DFT results

1. PbCd2S3 (P3m1): N12 hole mass (harmonic mean over directions) 1.610 m_e
2. Zn₂PbSrO₂S₂ (No. 156), under uniaxial strain of +2.4% in the [11-20] direction: DD-r2SCANH calculated smallest direct gap 3.738 eV, median energy of the optical transitions 7.476 eV
3. Mo$_2$Cu$_3$Ni$_3$ (P-6m2): PET-OMat-S (machine-learned potential) bulk modulus 191 GPa
4. LaMn$_2$Si$_2$N (Cmmm), +1% [100] uniaxial strain, lateral dimensions fixed: PBEsol+DMFT largest lasting moment of a d shell in the paramagnet 2.084 μB, largest instantaneous moment of a d shell 2.647 μB
5. ordered Mo$_{0.25}$W$_{0.75}$S$_{1.75}$Te$_{0.25}$ (P3m1): r2SCAN+D3(BJ) lattice constant a 3.209 Å, lattice constant c 25.23 Å, density 7.374 g/cm³, mean distance to the nearest neighbour 2.433 Å
6. cubic perovskite TlNiF3 (Pm-3m), +2% biaxial strain in the (110) plane, other dimensions held: r2SCAN (remark: doubtful: the result may have an error that comes from the set-up or the analysis) largest spin moment on one atom 1.742 μB
7. Ir2Rh4Al3Ge3 (Pmmm): r2SCAN formation energy -0.62 eV per atom
8. IrMn (P4/mmm), under biaxial strain of +1.5% in the (001) plane: HSE06 magnetic moment 0.14 μB per atom